1. hexagonal YZr5 in P-62m: r2SCAN meta-GGA bare intraband plasma frequency ħω_p 3.01 eV, lowest bare plasma energy over all polarisations 2.59 eV, first (lowest) plasmon energy 9.31 eV, quasi-static Q_LSPR (−ε1/ε2) at 633 nm 0.05, fraction of incident sunlight absorbed by an opaque specimen 38 %, luminous transmittance T_lum for a 10 nm thin film 16 %
2. orthorhombic Ti3BBi in Cmcm: r2SCAN meta-GGA bare intraband plasma frequency ħω_p 3.32 eV, lowest bare plasma energy over all polarisations 2.86 eV, first (lowest) plasmon energy 17.83 eV, fraction of incident sunlight absorbed by an opaque specimen 48 %, luminous transmittance T_lum for a 10 nm thin film 24 %, width of the energy range where the principal components of Re ε differ in sign 0.00 eV
3. rhombohedral BaAu6Si in R-3m: r2SCAN meta-GGA bare intraband plasma frequency ħω_p 4.81 eV, lowest bare plasma energy over all polarisations 3.85 eV, fraction of incident sunlight absorbed by an opaque specimen 41 %, luminous transmittance T_lum for a 10 nm thin film 21 %, width of the energy range where the principal components of Re ε differ in sign 0.00 eV, mean ε2 over 800–2500 nm (interband only, no Drude term) 24
4. tetragonal BaMgIr in P4/nmm: r2SCAN meta-GGA bare intraband plasma frequency ħω_p 4.07 eV, lowest bare plasma energy over all polarisations 2.82 eV, first (lowest) plasmon energy 8.45 eV, fraction of incident sunlight absorbed by an opaque specimen 48 %, luminous transmittance T_lum for a 10 nm thin film 25 %, width of the energy range where the principal components of Re ε differ in sign 0.10 eV
5. monoclinic TaNb3N in P2/m: r2SCAN meta-GGA bare intraband plasma frequency ħω_p 4.05 eV, lowest bare plasma energy over all polarisations 3.89 eV, first (lowest) plasmon energy 20.73 eV, quasi-static Q_LSPR (−ε1/ε2) at 633 nm 0.06, fraction of incident sunlight absorbed by an opaque specimen 40 %, luminous transmittance T_lum for a 10 nm thin film 19 %
6. tetragonal Ca2TaPt3Si4 in P-4m2: r2SCAN meta-GGA bare intraband plasma frequency ħω_p 3.55 eV, lowest bare plasma energy over all polarisations 1.34 eV, first (lowest) plasmon energy 17.60 eV, quasi-static Q_LSPR (−ε1/ε2) at 633 nm 0.04, fraction of incident sunlight absorbed by an opaque specimen 43 %, luminous transmittance T_lum for a 10 nm thin film 24 %
7. tetragonal Mg4PdCu in I422: r2SCAN meta-GGA bare intraband plasma frequency ħω_p 6.68 eV, lowest bare plasma energy over all polarisations 6.17 eV, first (lowest) plasmon energy 10.00 eV, quasi-static Q_LSPR (−ε1/ε2) at 633 nm 1.6, fraction of incident sunlight absorbed by an opaque specimen 19 %, luminous transmittance T_lum for a 10 nm thin film 31 %
8. V4CP2N in P-3m1: r2SCAN meta-GGA bare intraband plasma frequency ħω_p 4.18 eV, first (lowest) plasmon energy 21.85 eV, fraction of incident sunlight absorbed by an opaque specimen 41 %, luminous transmittance T_lum for a 10 nm thin film 21 %, width of the energy range where the principal components of Re ε differ in sign 0.00 eV, mean ε2 over 800–2500 nm (interband only, no Drude term) 43